{"compound": "the gas-phase dissociative electron attachment e⁻ + CF2ICF2I → CF2ICF2⁻ (as loosely held pieces) + I", "system": "parent molecule: tetrafluoro-1,2-diiodoethane", "method": "PBE0-D3(BJ)//ωB97X-D3(BJ)", "remark": "not checked against measurements", "thermodynamic threshold (T = 0 K) [eV]": -0.90}
{"compound": "the gas-phase dissociative electron attachment e⁻ + RuOF4 → RuOF3 + F⁻", "method": "r2SCAN-D4//ωB97X-D3(BJ)", "remark": "not checked against measurements", "thermodynamic threshold (T = 0 K) [eV]": 0.02}
{"compound": "the gas-phase dissociative electron attachment e⁻ + IrMe → Ir⁻ + CH3", "method": "r2SCAN-D4//ωB97X-D3(BJ)", "remark": "not checked against measurements", "thermodynamic threshold (T = 0 K) [eV]": 1.29}
{"compound": "F-atom loss on electron ionization of gaseous PtF3 (products: PtF2⁺ + F + 2 e⁻)", "method": "PBE0-D3(BJ)//ωB97X-D3(BJ)", "remark": "not checked against measurements", "thermodynamic threshold (T = 0 K) [eV]": 13.56}
{"compound": "ionizing electron–MgBr(NH2) collision producing MgBr + NH2⁺ + 2e in the gas phase", "method": "PBE0-D3(BJ)//ωB97X-D3(BJ)", "remark": "not checked against measurements", "thermodynamic threshold (T = 0 K) [eV]": 14.41}
{"compound": "gas-phase ion-pair formation e⁻ + SnH2(NHMe2) → SnH(NHMe2)⁺ + H⁻ + e⁻", "method": "r2SCAN-D4//ωB97X-D3(BJ)", "remark": "not checked against measurements", "thermodynamic threshold (T = 0 K) [eV]": 8.06}
{"compound": "gas-phase dissociative ionization e⁻ + Se(NH2)(NEtMe) → Se(NH2)⁺ + NEtMe + 2 e⁻", "method": "B2GP-PLYP-D3(BJ)//ωB97X-D3(BJ)", "remark": "not checked against measurements", "thermodynamic threshold (T = 0 K) [eV]": 10.47}
{"compound": "F-loss channel forming BF(NH2)⁻ in DEA to gaseous BF2(NH2)", "method": "ωB97M-V//ωB97X-D3(BJ)", "remark": "not checked against measurements", "thermodynamic threshold (T = 0 K) [eV]": 6.86}
{"compound": "the gas-phase dissociative electron attachment e⁻ + TaF5(OMe2) → TaF4(OMe2) + F⁻", "method": "ωB97M-V//ωB97X-D3(BJ)", "remark": "not checked against measurements", "thermodynamic threshold (T = 0 K) [eV]": 2.95}
{"compound": "the gas-phase dissociative ionization e⁻ + GaMe3 → GaMe2⁺ + CH3 + 2 e⁻", "method": "ωB97M-V//ωB97X-D3(BJ)", "remark": "not checked against measurements", "thermodynamic threshold (T = 0 K) [eV]": 9.12}
{"compound": "gas-phase reaction e + GeCl2I2 → GeCl2I + I⁺ + 2e", "method": "PBE0-D3(BJ)//ωB97X-D3(BJ)", "remark": "not checked against measurements", "thermodynamic threshold (T = 0 K) [eV]": 12.78}
{"compound": "the gas-phase dissociative electron attachment e⁻ + SiMe(NCO) → SiMe + NCO⁻", "method": "r2SCAN-D4//ωB97X-D3(BJ)", "remark": "not checked against measurements", "thermodynamic threshold (T = 0 K) [eV]": 1.34}